Simulation summary

NaCePu2S4 (space group P2/m) | DFT (r2SCAN) | electrons per atom (filled shells, S 3p): 4.6 | band centre from the Fermi level (filled shells, S 3p): -4.20 eV